Simulation summary

formula; space group; case; theory; result
ordered MgGe0.5Si0.5O3; R3; copper incorporated on the magnesium sublattice (Cu_Mg) (site 2 of 2), 1 in 8; GGA-PBE; "net magnetic moment of the simulation cell (spin only) 1 μB; maximum spin magnetic moment on a single atom 0.645 μB"
ZrTiSi2O8; P-4m2; -; PBE+U; theoretical energy gap 4.25 eV
InSb (indium antimonide); P3m1; silicon incorporated on the indium sublattice (Si_In), 1 in 18; GGA-PBEsol; "cell length a 4.604 Å; c lattice constant 7.495 Å; ⟨d⟩ from the doped site to its 4 NNs 2.652 Å; relative change in volume per atom -0.919 %"
ordered In0.5Ga0.5As; Pmc21; -; GGA-PBEsol; "volumetric mass density 5.487 g cm⁻³; mean nearest-neighbour distance 2.496 Å; cell length a 4.128 Å; cell parameter along the b axis 7.189 Å; c lattice constant 6.820 Å; mean bond length at the As site for 4-fold coordination 2.544 Å"